DFT results

Interstitial C in α-Al2O3 [R-3c] (charge -2, no free-carrier scattering, 1e20 defects/cm³) was studied in PBEsol (partly with r2SCAN force constants) + T-matrix and Boltzmann transport (remark: the same calculation in r2SCAN missed its lab check on dopants that give free carriers; the defect's scattering is probably a little low), where its mean phonon scattering rate at 2 THz due solely to defect-induced IFC changes equals 3.2 ns⁻¹, its mean phonon scattering rate at 3 THz due solely to defect-induced IFC changes equals 38 ns⁻¹, its mean phonon scattering rate at 4 THz due solely to defect-induced IFC changes equals 140 ns⁻¹, its mean phonon scattering rate at 6 THz due solely to defect-induced IFC changes equals 200 ns⁻¹, its mean phonon scattering rate at 8 THz due solely to defect-induced IFC changes equals 200 ns⁻¹ and its mean phonon scattering rate at 12 THz due solely to defect-induced IFC changes equals 220 ns⁻¹. Within r2SCAN + T-matrix and Boltzmann transport, interstitial Fe in beta-Ga2O3 [C2/m] (charge +3, 5 unpaired electrons, no free-carrier scattering, 1e20 defects/cm³) (remark: this method missed its lab check on dopants that give free carriers; the defect's scattering is probably a little low; leaves out scattering by the defect's spin or reorientation; the longest shear waves are probably too slow) is found to have a mean phonon scattering rate at 1 THz due solely to defect-induced IFC changes of 2.3 ns⁻¹. Within PBEsol (partly with r2SCAN force constants) + T-matrix and Boltzmann transport, an interstitial As atom (As$_\text{i}$) in α-GaN (charge +3, no free-carrier scattering, 1e20 defects/cm³) (remark: the same calculation in r2SCAN missed its lab check on dopants that give free carriers; the defect's scattering is probably a little low; rough, as an atom is too loosely held to be harmonic) is found to have a mean phonon scattering rate at 1 THz due solely to defect-induced IFC changes of 2.8 ns⁻¹, a mean phonon scattering rate at 1.5 THz due solely to defect-induced IFC changes of 2.8 ns⁻¹, a mean phonon scattering rate at 2 THz due solely to defect-induced IFC changes of 7.8 ns⁻¹, a mean phonon scattering rate at 3 THz due solely to defect-induced IFC changes of 46 ns⁻¹, a mean phonon scattering rate at 4 THz due solely to defect-induced IFC changes of 140 ns⁻¹ and a mean phonon scattering rate at 6 THz due solely to defect-induced IFC changes of 150 ns⁻¹. Zr on Al's site in wurtzite AlN [P63mc] (charge -1, 2 unpaired electrons, no free-carrier scattering, 1e20 defects/cm³) was studied in HSE06 (partly with r2SCAN force constants) + T-matrix and Boltzmann transport (remark: the same calculation in r2SCAN missed its lab check on dopants that give free carriers; the defect's scattering is probably a little low; leaves out scattering by the defect's spin or reorientation; from a small supercell, whose images affect the defect strongly), where its mean phonon scattering rate at 2 THz due solely to defect-induced IFC changes equals 0.97 ns⁻¹, its mean phonon scattering rate at 3 THz due solely to defect-induced IFC changes equals 6.2 ns⁻¹, its mean phonon scattering rate at 4 THz due solely to defect-induced IFC changes equals 31 ns⁻¹, its mean phonon scattering rate at 6 THz due solely to defect-induced IFC changes equals 210 ns⁻¹, its mean phonon scattering rate at 8 THz due solely to defect-induced IFC changes equals 130 ns⁻¹ and its mean phonon scattering rate at 12 THz due solely to defect-induced IFC changes equals 120 ns⁻¹. Within r2SCAN + T-matrix and Boltzmann transport, interstitial Al in wurtzite ZnO [P63mc] (charge +3, no free-carrier scattering, 1e20 defects/cm³) (remark: this method missed its lab check on dopants that give free carriers; the defect's scattering is probably a little low; the longest shear waves are probably too slow; rough, as an atom is too loosely held to be harmonic; its structure depends on the supercell's size) is found to have a mean phonon scattering rate at 0.5 THz due solely to defect-induced IFC changes of 0.31 ns⁻¹ and a mean phonon scattering rate at 1 THz due solely to defect-induced IFC changes of 7.0 ns⁻¹. Within HSE06 (partly with r2SCAN force constants) + T-matrix and Boltzmann transport, P replacing Si (P$_\text{Si}$) in β-Si$_{3}$N$_{4}$ (charge -3, P relaxed off the site, like an interstitial beside a vacancy, no free-carrier scattering, 1e20 defects/cm³) (remark: the same calculation in r2SCAN missed its lab check on dopants that give free carriers; the defect's scattering is probably a little low; this method makes the pure crystal's conductivity far too high) is found to have a mean phonon scattering rate at 2 THz due solely to defect-induced IFC changes of 0.84 ns⁻¹, a mean phonon scattering rate at 3 THz due solely to defect-induced IFC changes of 8.8 ns⁻¹, a mean phonon scattering rate at 4 THz due solely to defect-induced IFC changes of 22 ns⁻¹, a mean phonon scattering rate at 6 THz due solely to defect-induced IFC changes of 210 ns⁻¹, a mean phonon scattering rate at 8 THz due solely to defect-induced IFC changes of 210 ns⁻¹ and a mean phonon scattering rate at 12 THz due solely to defect-induced IFC changes of 210 ns⁻¹.